We ran r2SCAN meta-GGA on LaNiPtAl5 [Imm2] and found that its number of 5d electrons per platinum atom in filled states is 9.0, its platinum 5d band centre (filled states only, Fermi level at zero) is -4.67 eV, its number of 3p electrons per aluminum atom in filled states is 2.2 and its aluminum 3p band centre (filled states only, Fermi level at zero) is -3.65 eV.
When BaCuSeF [P4/nmm] is calculated with r2SCAN meta-GGA, the number of 5p electrons per barium atom in filled states is 6.0, the occupied Ba 5p band centre relative to the VBM is -13.08 eV, the number of 3d electrons per copper atom in filled states is 9.8, the occupied Cu 3d band centre relative to the VBM is -1.91 eV, the number of 4p electrons per selenium atom in filled states is 5.1 and the occupied Se 4p band centre relative to the VBM is -3.37 eV.